Simulation summary

Compound & Space group & System & Functional & Result \\
\hline
IrAu$_4$Zn$_5$(101) surface & No. 123 & AuZn termination above AuZn and IrZn & r²SCAN & mean of the two principal surface stresses (tension positive) 2.2 N/m \\
zinc-blende gallium arsenide & No. 216 & (Se$_{\mathrm{As}}$–H$_{\mathrm{i}}$) defect complex & HSE06 & association energy (E$_F$ at the VBM, energy released on pairing) -0.38 eV; association energy (E$_F$ at midgap, energy released on pairing) 0.32 eV; association energy (E$_F$ at the CBM, energy released on pairing) 0.79 eV; association energy (neutral pair from neutral constituents, energy released on pairing) 1.67 eV \\